Simulation summary

When a thin (11-20)-oriented layer of ordered Cd₀.₅Zn₀.₅S (about 8 Å thick (on the ordered crystal's own axes)) is calculated with r2SCAN, the calculated band gap is 2.67 eV.
We ran PBE on a rubidium dopant on a cesium site in vacancy-ordered double perovskite cesium tin(IV) chloride (1 in 8) and found that its substitution energy is 0.20 eV.
When the (11-20) surface plane of rhombohedral BiAlO₃ (8.1 Å film) is calculated with PBEsol, the electron affinity is 2.55 eV.
When a neutral missing titanium atom in rutile titania (space group P4₂/mnm, tetragonal) (24-atom cell, O-rich) is calculated with r2SCAN (remark: doubtful: it includes the strain energy of another functional's geometry), the formation energy is 6.17 eV.
We ran LDA on ScLaBiFeO₆ (space group R3, rhombohedral) (remark: not the ground state; doubtful: it includes the strain energy of another functional's geometry) and found that its formation energy is -2.59 eV/atom.
We ran PBEsol+D3(BJ) on a neutral missing arsenic atom (site 1 of 4) in InGa₅P₂As₄ (space group Pm, monoclinic) (24-atom cell, from the pure elements) and found that its formation energy is 2.64 eV.
We ran r2SCAN on the (001) surface plane of palladium(II) fluoride (PdF₂) (space group Pa-3, cubic) (5.3 Å film) (remark: doubtful: the cells may differ in a second way, such as a distortion that only some of them made, so their differences needn't come from the stated change) and found that its ionization energy is 6.79 eV.
When ordered CaTe₀.₂₅Se₀.₇₅ (space group Pm-3m, cubic) is calculated with r2SCAN (remark: doubtful: it includes the strain energy of another functional's geometry), the formation energy is -2.17 eV/atom.
When a selenium dopant on a chlorine site in calcium chloride (CaCl₂) (space group R-3m, rhombohedral) (1 in 32) is calculated with LDA (remark: doubtful: the run may have ended in a false, metastable or unconverged electronic or spin state), the calculated widest gap near the Fermi level is 4.048 eV and the calculated gap between filled and empty levels is 0.000 eV. In experiments on undoped CaCl2 (Pnnm), the band gap is 10.5 eV (single crystal, XPS and quantum yield).
When cuprous sulfate (Cu₂SO₄) (space group Fddd, orthorhombic) is calculated with vdW-DF2, the volume is 13.7 Å³/atom.
When the (100) surface of CaLaAlO4 (space group I4mm) (9.3 Å film) is calculated with MACE-MPA-0 (machine-learned potential), the surface energy is 1.28 J/m2.
When the (110) surface plane of rock-salt indium(III) nitride (space group Fm-3m, cubic) (11.5 Å film) is calculated with LDA, the density of states within about 0.2 eV of the Fermi level is 0.178 states/eV per atom.